[PBE with spin-orbit coupling, by independent particles and with the shift to HSE06's gap] KZnSb (space group P-6m2), gap: HSE06, wavelength: 589, thickness: 500: ion-clamped dielectric constant (independent-particle approximation, SOC included) = 9.56
[DFT-r2SCAN] Li11Ir7Pt4Ga22 (space group R-3m): volume per atom = 14.1 Å³ per atom
[r2SCAN+rVV10] BiOBr2 (116) (space group I4/mmm): surface energy σ = 0.34 J m⁻²
[DFT-r2SCAN] Ca2NdNi4 (space group R-3m): mass per unit volume = 4.94 g cm⁻³, decomposition energy (negative if stable) = 2 meV atom⁻¹, electronic DOS g(EF) = 0.59 per eV per atom
[VASP (PBEsol with hybrid band edges)] GaSb with 10^18 zinc dopant atoms per cubic centimetre, synthesized at 700 °C with the anion share set to 0.45 (remark: in holes, at the solubility limit): log10 of the doping limit per cubic centimeter = 20.31
[DFT-r2SCAN] LuYF6 (space group P-6): computed direct band gap = 8.83 eV
[r2SCAN+rVV10] NaRuRhP2 (space group I-4m2): volume per atom = 15.4 Å³ per atom
[VASP (PBE)] C in Al6Ga30N36: trap level above the valence band edge = 0.5122 eV, hole capture barrier = 0.0788 eV, log10(h⁺ capture coeff.) = -5.31 cm³/s, temperature of the DLTS peak = 219 K